Computed values

PBEsol run on AuSi4As2 [C2/m], on the lattice of AuSi4P2 finished: electronic density of states near the Fermi level (within about 0.2 eV) = 0.255 states/eV per atom
HSE06 run on CV₂ [P3̄m1] finished: electronic density of states near the Fermi level (within about 0.2 eV) = 0.324 states/eV per atom, Fermi-surface average of vF = 2.788 10⁵ m/s, Voigt–Reuss–Hill shear modulus = 80.05 GPa, VRH-averaged elastic modulus E = 218.1 GPa, C11 = 462.6 GPa, C12 = 215.5 GPa
PBEsol run on Co₃NiCu₂ [P4mm], +1% biaxial strain in the (001) plane, other dimensions held finished: electronic density of states near the Fermi level (within about 0.2 eV) = 0.999 states/eV per atom, spin polarization around the Fermi energy = -67.03 %, max. atomic spin moment ms = 1.627 μ_B, average of the two in-plane principal stresses (tension taken as positive) = 4.193 GPa
PBEsol run on Hf₅ZrS₂ [C2] finished: electronic density of states near the Fermi level (within about 0.2 eV) = 0.629 states/eV per atom
r2SCAN run on Mg2Al [C2/c] finished: electronic density of states near the Fermi level (within about 0.2 eV) = 0.420 states/eV per atom
TM run on TiNi3 [I4/mmm] finished: electronic density of states near the Fermi level (within about 0.2 eV) = 0.770 states/eV per atom, Fermi-surface average of vF = 2.258 10⁵ m/s
r2SCAN run on HfGeW₂Si₂ [Amm2] finished: electronic density of states near the Fermi level (within about 0.2 eV) = 0.395 states/eV per atom
PBEsol run on TiNiGe [P6̄m2] finished: electronic density of states near the Fermi level (within about 0.2 eV) = 0.688 states/eV per atom, Fermi-surface average of vF = 2.926 10⁵ m/s, Voigt–Reuss–Hill shear modulus = 84.84 GPa, VRH-averaged elastic modulus E = 218.2 GPa, C11 = 324.9 GPa, C12 = 144.8 GPa
SCAN+rVV10 run on Ga5N2PAs2 [Imm2] finished: electronic density of states near the Fermi level (within about 0.2 eV) = 0.012 states/eV per atom
rSCAN run on NbAu [P4/mmm], +2% biaxial strain in the (001) plane finished: electronic density of states near the Fermi level (within about 0.2 eV) = 0.698 states/eV per atom, Fermi-surface average of vF = 5.754 10⁵ m/s
WC run on CoNi₂Si₆ [I4/mmm] finished: electronic density of states near the Fermi level (within about 0.2 eV) = 0.152 states/eV per atom
HSE06 run on NaHf2Cl6 [P-31m] finished: electronic density of states near the Fermi level (within about 0.2 eV) = 0.607 states/eV per atom
vdW-DF3-opt1 run on TaMo₃ [Immm], +2% uniaxial strain along [001] finished: electronic density of states near the Fermi level (within about 0.2 eV) = 0.497 states/eV per atom, Fermi-surface average of vF = 7.259 10⁵ m/s
PBEsol run on SmNiRuGe₂ [I4̄m2], at 1.5 GPa finished: electronic density of states near the Fermi level (within about 0.2 eV) = 2.010 states/eV per atom, spin polarization around the Fermi energy = 78.24 %, max. atomic spin moment ms = 5.548 μ_B
PBEsol run on Mo3Ru3Ga2 [R3m], +1% biaxial strain in the (0001) plane finished: electronic density of states near the Fermi level (within about 0.2 eV) = 0.496 states/eV per atom, E(ε) − E(0) = 3.522 meV atom⁻¹, average of the two in-plane principal stresses (tension taken as positive) = 3.937 GPa
r2SCAN-L run on PdAuIn [I4mm], -2.25% uniaxial strain along [001], other dimensions held finished: electronic density of states near the Fermi level (within about 0.2 eV) = 0.356 states/eV per atom, Fermi-surface average of vF = 10.51 10⁵ m/s, E(ε) − E(0) = 5.683 meV atom⁻¹, uniaxial stress (+ tensile, − compressive) = -4.190 GPa
SCAN run on Nb3In [Pm-3n], +2% biaxial strain in the (001) plane, other dimensions held finished: electronic density of states near the Fermi level (within about 0.2 eV) = 1.497 states/eV per atom
HSE06 run on Ge₄SiC [P3m1], at 10 GPa finished: electronic density of states near the Fermi level (within about 0.2 eV) = 0.107 states/eV per atom
r2SCAN run on Pt₄Ni₂Pd₃ [Immm] finished: electronic density of states near the Fermi level (within about 0.2 eV) = 1.059 states/eV per atom, spin polarization around the Fermi energy = -40.20 %, max. atomic spin moment ms = 1.121 μ_B
PBEsol run on V₂NbB₄ [Immm], on the lattice of Zr2NbB4 finished: electronic density of states near the Fermi level (within about 0.2 eV) = 0.540 states/eV per atom
GFN1-xTB (tight binding) run on SnSi8C [R3m], -0.8% uniaxial strain along [11-20] finished: electronic density of states near the Fermi level (within about 0.2 eV) = 0.146 states/eV per atom
AM05 run on RhNi₄Al₅ [P3m1], at 2 GPa finished: electronic density of states near the Fermi level (within about 0.2 eV) = 0.585 states/eV per atom
r2SCAN run on Au₅SnSb [P4/mmm] finished: electronic density of states near the Fermi level (within about 0.2 eV) = 0.403 states/eV per atom
r2SCAN run on Ag₇Ge [Fm3̄m], on the lattice of Pd7Ge finished: electronic density of states near the Fermi level (within about 0.2 eV) = 0.225 states/eV per atom
r2SCAN-L run on LaZrAgN [Cmcm], -2% biaxial strain in the (100) plane finished: electronic density of states near the Fermi level (within about 0.2 eV) = 0.627 states/eV per atom
HSE06 run on Pu₂Pt₂Ga [P4/mbm] (remark: not the ground state) finished: electronic density of states near the Fermi level (within about 0.2 eV) = 0.511 states/eV per atom, spin polarization around the Fermi energy = 1.46 %, max. atomic spin moment ms = 4.729 μ_B
vdW-DF3-opt1 run on TaNbSe [P4mm], on the lattice of TaNbS finished: electronic density of states near the Fermi level (within about 0.2 eV) = 0.494 states/eV per atom
r2SCAN+SOC run on ScTiFe2 [P4/mmm] finished: electronic density of states near the Fermi level (within about 0.2 eV) = 0.743 states/eV per atom, max. atomic spin moment ms = 0.352 μ_B, maximum absolute site-resolved orbital moment m_orb = 0.015 μ_B
optB88-vdW run on IrRhSi₂ [P2₁/m], +0.5% biaxial strain in the (010) plane (remark: doubtful: the average over energy may be far from the value at the Fermi level itself, and can even change the other way) finished: electronic density of states near the Fermi level (within about 0.2 eV) = 0.331 states/eV per atom
PBEsol run on Pd₂CuSn₄ [R3̄m], +3% biaxial strain in the (11-20) plane finished: electronic density of states near the Fermi level (within about 0.2 eV) = 0.388 states/eV per atom, E(ε) − E(0) = 11.78 meV atom⁻¹, average of the two in-plane principal stresses (tension taken as positive) = 2.830 GPa
BEEF-vdW run on RuCo3Ag [R3m] finished: electronic density of states near the Fermi level (within about 0.2 eV) = 1.237 states/eV per atom, spin polarization around the Fermi energy = -33.04 %, max. atomic spin moment ms = 1.757 μ_B
PBEsol run on Ti4NbMoNi2 [P4/mmm] finished: electronic density of states near the Fermi level (within about 0.2 eV) = 0.969 states/eV per atom, Voigt–Reuss–Hill shear modulus = 53.95 GPa, VRH-averaged elastic modulus E = 145.9 GPa, C11 = 257.3 GPa, C12 = 131.7 GPa, C13 = 113.2 GPa